Computed values

| compound | case | functional | remark | activation barrier from reactants adsorbed at infinite separation [eV] |
|---|---|---|---|---|
| reaction NH2* + O* → NH* + OH* on the Ir(100) surface | - | rev-vdW-DF2 | this method missed its lab check; a lower minimum lies just before the saddle | 0.30 |
| surface step MoI4* + SiI3* → MoI3* + SiI4* on the silicon-terminated (110) face of Mo5Si3 | - | optB88-vdW//rev-vdW-DF2 | the same calculation in rev-vdW-DF2 missed its lab check; close to its periodic image, so may depend on the cell's size; the saddle is only one stage's, and another may be higher; a much lower path may exist; DFT didn't follow the whole path | 2.02 |
| MoF6* + B* → MoF5* + BF* over Mo(110) at an B precoverage of 23.2 per nm² | 1.12 nm² surface supercell | rev-vdW-DF2 | this method missed its lab check on clean surfaces' barriers; the path's real top is probably higher; only an estimate, as no saddle converged | 0.30 |
| reaction Hf(N(CH3)2)4(NH2)* + H* → Hf(N(CH3)2)3(NH2)* + HN(CH3)2* on Hf/N-terminated HfN(100) | - | r2SCAN+rVV10//rev-vdW-DF2 | the same calculation in rev-vdW-DF2 missed its lab check; a much lower path may exist | 2.26 |
| reaction H2* + Cl* → HCl* + H* on Al-terminated D023-ZrAl3(110) | - | rev-vdW-DF2 | this method missed its lab check; DFT didn't follow the whole path | 1.49 |
| the reaction cyclo[CCH2CH2CHCHCH2CH2CH]* + O* → cyclo[CCH2CH2CHCHCH2CHCH]* + OH* on Rh(100) | - | RPBE//rev-vdW-DF2 | - | 1.12 |
| reaction MoO2Br2* + Si* → MoO2Br* + SiBr* on Mo/Si-terminated tetragonal MoSi2(110) | - | optB88-vdW//rev-vdW-DF2 | the same calculation in rev-vdW-DF2 missed its lab check | 0.86 |
| NH3* + F* → NH2* + HF* on CoSi2(110) (Co/Si termination) | - | r2SCAN+rVV10//rev-vdW-DF2 | the same calculation in rev-vdW-DF2 missed its lab check | 1.49 |